C8H6N6O5 (P-1, triclinic) by HSE06 hybrid DFT -> calculated band gap 3.83 eV
TiPtCuIn (F-43m, cubic) by r2SCAN meta-GGA -> bulk modulus 163 GPa
SrP2TeO8 (P21/c, monoclinic) by r2SCAN meta-GGA -> bulk over shear modulus 1.52, longitudinal sound speed 5.42 km/s, transverse sound speed 3.21 km/s, mean sound speed 3.56 km/s, Debye temperature 447 K, minimum lattice thermal conductivity 1.2 W/(m K)
Zr3Ir (Cmcm, orthorhombic) by r2SCAN meta-GGA -> formation energy -0.53 eV per atom
Zr5AgBi3 (P63/mcm, hexagonal) by r2SCAN meta-GGA -> absorption of a small sphere in water (400 to 700 nm) 15 μm²/μm³, absorption of a small sphere in water (700 to 1350 nm) 5.4 μm²/μm³
Ca2IrCdN (P4/mmm, tetragonal) by r2SCAN meta-GGA -> resistivity times mean free path along worst axis 22.8 ×10⁻¹⁶ Ω m²
Pt9Cu2Ag (P4/mmm, tetragonal) by r2SCAN meta-GGA -> permittivity at 633 nm (ε1) -19, permittivity at 633 nm (ε2) 22
C8H10N2O3 (Cc, monoclinic) by r2SCAN+rVV10 -> formation energy -0.25 eV per atom